* Ti5Al2C2N (R-3m): phonons alone in r2SCAN, at 300 K mean free path of electrons at 300 K in r2SCAN, with any correction for spin-orbit coupling 8.7 nm, phonon-limited resistivity at 300 K in r2SCAN, with any correction for spin-orbit coupling 28.64 μΩ cm
* Heusler InCu2Sm: phonons alone in r2SCAN, at 300 K mean free path of electrons at 300 K in r2SCAN, with any correction for spin-orbit coupling 8.4 nm, phonon-limited resistivity at 300 K in r2SCAN, with any correction for spin-orbit coupling 20.53 μΩ cm
* Hf3SiC (Cmcm, No. 63): the Boltzmann equation for a metal (on r2SCAN's electron-phonon coupling, with PBEsol's spin-orbit correction) mean free path of electrons at 300 K in r2SCAN, with any correction for spin-orbit coupling 5.2 nm, phonon-limited resistivity at 300 K in r2SCAN, with any correction for spin-orbit coupling 29.83 μΩ cm, resistivity at 300 K of a square wire 8 nm wide in r2SCAN, with any correction for spin-orbit coupling 24.6 μΩ cm, Drude lifetime of the electrons at 300 K in r2SCAN, with any correction for spin-orbit coupling 10.2 fs, ratio of the highest to the lowest resistivity by direction in r2SCAN, with any correction for spin-orbit coupling 2.68, phonon-limited resistivity at 300 K along the best direction in r2SCAN, with any correction for spin-orbit coupling 17.44 μΩ cm
* AlIrY (Pnma, No. 62): the Boltzmann equation for a metal (on r2SCAN's electron-phonon coupling, with PBEsol's spin-orbit correction) mean free path of electrons at 300 K in r2SCAN, with any correction for spin-orbit coupling 3.8 nm, phonon-limited resistivity at 300 K in r2SCAN, with any correction for spin-orbit coupling 60.12 μΩ cm, resistivity at 300 K of a square wire 8 nm wide in r2SCAN, with any correction for spin-orbit coupling 39.0 μΩ cm, Drude lifetime of the electrons at 300 K 9.0 fs, ratio of the highest to the lowest resistivity by direction in r2SCAN, with any correction for spin-orbit coupling 6.78, phonon-limited resistivity at 300 K along the best direction in r2SCAN, with any correction for spin-orbit coupling 31.68 μΩ cm